{"formula": "monoclinic Bi2(O2)F6", "sg": "P21/c", "xc": "r²SCAN", "main component Vzz of the EFG tensor at Bi [×10²¹ V/m²]": -21.9, "EFG asymmetry parameter η at the Bi site": 0.21, "absolute value of the nuclear quadrupole coupling constant of bismuth [MHz]": 224, "position of the highest-frequency peak in the bismuth NQR spectrum [MHz]": 37.2, "main component Vzz of the EFG tensor at O [×10²¹ V/m²]": 14.1, "EFG asymmetry parameter η at the O site": 0.03}